Computed values

rev-vdW-DF2 run on *MoI4 + *Si → *MoI3 + *SiI on MoSi2(110), tetragonal, Mo/Si-terminated finished: TS Mo···I distance (bond cleavage) = 5.26 Å, iodine-silicon distance in the activated complex (bond being formed) = 2.50 Å, rigid-slab imaginary frequency at the first-order saddle point, given as a positive number = 27 1/cm, q_ads(TS), net Bader charge = -0.80 e, ZPE difference between transition state and initial state = -0.01 eV